Calculations on CSbZr6 [R-3] with PBEsol yield a theoretical energy band gap of 0.00 eV. With HSE06, we obtain for Cu2Pt3Sr [P6/mmm] a heat of formation of -0.60 eV/atom. With HSE06, we obtain for Li3Te4V [P-43m] a lowest optical-branch frequency at the BZ center (negative for an imaginary mode) of 29.66 cm^-1. Calculations on BeCdO2 [P-4m2] with r2SCAN (remark: without LO-TO splitting) yield a top zone-centre optical mode of 714 cm^-1. With PBEsol, we obtain for Al3Pt [Cmcm] a bulk modulus B of 110 GPa. With HSE06+D3(BJ), we obtain for GePd2S8Si [P-1] a bulk modulus B of 55 GPa. With BEEF-vdW, we obtain for SrMgPtGe2 [I-4m2] (+0.75% biaxial strain in the (001) plane) a density of states within about 0.2 eV of the Fermi energy of 0.364 states/eV per atom, an E_strain of 0.772 meV atom⁻¹ and a ⟨σ_∥⟩ (tension positive) of 0.788 GPa. Calculations on Pt2Cu3 [R-3m] (-2.4% biaxial strain in the (0001) plane) with SevenNet-l3i5 (machine-learned potential) yield a lowest optical-branch frequency at the BZ center (negative for an imaginary mode) of 42.56 cm^-1.